ordered Cd0.5Zn0.5Se (space group Cm), (0 1 0) slab, 8.3 Å slab
functional: DFT-LDA
remark: doubtful: it includes the strain energy of another functional's geometry
surface formation energy: 0.47 J m⁻²

LiMgPdHg (space group F-43m), (1 1 0) slab, 6.9 Å slab
functional: GGA-PBE
density of states within about 0.2 eV of the Fermi energy: 0.503 states/eV per atom

CoAgCu2 (space group P-6m2), (11-20) slab, 7.8 Å slab
functional: EAM (force field)
surface formation energy: 1.41 J m⁻²

YSc2In2N5 (space group Cm), neutral N vacancy (V_N) (next to 3 In and 3 Sc), 30-atom simulation cell
functional: GGA-PBEsol
average displacement of first-nearest-neighbor atoms away from the defect site: 0.051 Å
largest host-atom relaxation distance: 0.161 Å

Ti2CN (space group R-3m), neutral Ti vacancy, 28-atom cell
functional: r²SCAN
density of states within about 0.4 eV of the Fermi energy: 0.208 states/eV per atom

MgAl2 (space group P-3m1), (11-20) surface, 4.4 Å film
functional: DFT-LDA
surface formation energy: 0.96 J m⁻²

Ga3PAs2 (space group P3m1)
functional: GGA-PBE
length of lattice vector a: 4.007 Å
cell length c: 9.800 Å

Mg3ZnCd2S3Se3 (space group P31m)
functional: rSCAN
effective mass of electrons: 0.18 m_0